Task: estimate the HSE result for Ge in place of Si at the interface of Y3Si5(0001) on Si(111) (1.3×10¹⁴ per cm²) (remark: an idealized interface; the same calculation in r2SCAN failed its lab check).
Answer: energy change on moving the impurity from bulk silicon to the interface -0.14 eV, impurity segregation energy (interface minus bulk Y₃Si₅) 0.01 eV, ΔE for impurity transfer (bulk Si → bulk Y₃Si₅) -0.15 eV and electron Schottky barrier height shift, doped minus undoped -0.01 eV